Compound	Space group	Functional	Remark	Highest Γ-point phonon frequency [1/cm]
Fe2NiPt	#47	DFT (PBE)	without LO-TO splitting	252